triclinic C18H16N2O4 (space group P-1, no. 2), under an applied pressure of 4.5 GPa by rVV10 (remark: doubtful) → hole effective mass (harmonic mean over directions) 3.837 mₑ
monoclinic IrCo5 (space group C2/m, no. 12) by DFT-PBEsol → net spin moment 1.31 μB per atom
monoclinic Cd3Zn2Te4Se (space group Cm, no. 8), under an applied pressure of 3 GPa by vdW-DF → electron band mass 0.08 mₑ
wurtzite SiGe (space group P63mc) by DFT-r2SCAN → mean atomic volume 21.3 A^3/atom
orthorhombic TaHf2P3 (space group Immm, no. 71), under an applied pressure of 3 GPa by DFT-r2SCAN → mean atomic volume 16.8 A^3/atom
Zn2InSn2 (space group I4/mmm) by r2SCAN+SOC → average DOS within approximately ±0.2 eV of the Fermi level 0.348 states/eV per atom
CuAu-ordered InGaP2, +2.4% biaxial strain parallel to (001), zero out-of-plane strain by DFT-PBEsol (remark: doubtful) → static relative permittivity 15.6
orthorhombic scandium tantalate (space group P21212, no. 18) by MACE-MPA-0+D3(BJ) (machine-learned potential) → relative energy vs. P2/c ordering 36.22 meV/atom
tetragonal TiNb2Pb (space group P42/mmc, no. 131) by DFT (LDA) → average DOS within approximately ±0.2 eV of the Fermi level 1.639 states/eV per atom, maximum local spin moment 0.000 μB
trigonal VP2O6F2 (space group P-3, no. 147) by r2SCAN+D3(BJ) → average DOS within approximately ±0.4 eV of the Fermi level 0.224 states/eV per atom, spin polarization P close to the Fermi level 100 %, maximum local spin moment 1.063 μB
ScFeC2 (space group Amm2), +1.6% biaxial strain in the (001) plane by DFT-PBEsol → maximum first-shell bond length around scandium 2.858 Å, relative change in the (001) interplanar spacing -1.245 %
tetragonal RbNa2MnO4 (space group I-4, no. 82) by DFT-r2SCAN → maximum local spin moment 1.696 μB
Mg2ScWO6 (space group R3) by WC → average DOS within approximately ±0.2 eV of the Fermi level 0.659 states/eV per atom
tetragonal hafnium germanate (space group I-4m2, no. 119) by mBJ → hole effective mass (harmonic mean over directions) 4.410 mₑ
ReB3 (space group R-3m) by SevenNet-0 (machine-learned potential) (remark: doubtful: it relaxed to a cell whose proportions differ from the given one's by over 8%) → bulk elastic modulus 452 GPa
orthorhombic NiAg2Cu5 (space group Pmmm, no. 47) by DFT-PBEsol → E_f 0.11 eV/atom